DFT results

Task: estimate the r2SCAN result for Ti6FeZn5 (Immm).
Answer: largest on-site spin moment (sphere-integrated) 1.94 μ_B

Q: What does r2SCAN give for orthorhombic UPd2Sn (Pnma, No. 62)?
A: The largest on-site spin moment (sphere-integrated) is 2.31 μ_B and the altermagnetic stabilisation energy, min E$_{other}$ − min E$_{AM}$ is -4.5 meV per magnetic atom.

Q: What does r2SCAN give for Ti8V2Ir (C2/m)?
A: The largest on-site spin moment (sphere-integrated) is 1.82 μ_B.

Q: What does r2SCAN give for ZrCoNiSi2 (I-4m2)?
A: The largest on-site spin moment (sphere-integrated) is 0.98 μ_B.

Q: What does r2SCAN give for AgCrTiS$_{4}$ (I2$_{1}$2$_{1}$2$_{1}$)?
A: The largest on-site spin moment (sphere-integrated) is 2.77 μ_B.

Task: estimate the r2SCAN result for FeIr$_{3}$ (P6$_{3}$/mmc).
Answer: largest on-site spin moment (sphere-integrated) 3.17 μ_B

Q: What does r2SCAN give for ZnMnS2 (P3m1)?
A: The largest on-site spin moment (sphere-integrated) is 4.11 μ_B.

Task: estimate the r2SCAN result for Sc$_{4}$CoPt$_{2}$Zn (R-3m).
Answer: largest on-site spin moment (sphere-integrated) 1.60 μ_B